## Be3ZnO4 in No. 121, interstitial sodium atom
r2SCAN results
Na-induced change in net cell magnetic moment (one atom added): 0.00 Bohr magnetons